{"compound": "CrVS3", "space_group": "#11", "system": "absolute temperature 300 K", "method": "r2SCAN", "lattice thermal conductivity within one 100 nm grain (a) [W/(m K)]": 4.3, "lattice thermal conductivity within one 100 nm grain (b) [W/(m K)]": 11, "lattice thermal conductivity within one 100 nm grain (c) [W/(m K)]": 3.9}
{"compound": "K2MnTe2", "space_group": "Ibam", "system": "at 300 K", "method": "r2SCAN+rVV10", "lattice thermal conductivity within one 100 nm grain (a) [W/(m K)]": 0.61, "lattice thermal conductivity within one 100 nm grain (b) [W/(m K)]": 0.42, "lattice thermal conductivity within one 100 nm grain (c) [W/(m K)]": 1.2}